{"formula": "cubic HfN", "sg": "Fm-3m, #225", "case": "Y solute, chemical-potential range limited by precipitation of the pure elements or by vacancies forming spontaneously, without other compounds as competing phases", "xc": "RPBE on r²SCAN geometries", "remark": "the same calculation in r2SCAN missed its lab check", "activation energy for Hf-vacancy-mediated diffusion at equilibrium under Hf-rich conditions, referenced to the most stable site [eV]": 5.09, "Q (V_Hf mechanism, equilibrium, N-rich, from the most stable site) [eV]": 4.32}